Simulation summary

formula & space group & method & density [g/cm^3] \\
\hline
BaMn$_2$O$_4$ (barium manganese oxide) & Ama2 & r2SCAN+U+rVV10 & 5.70 \\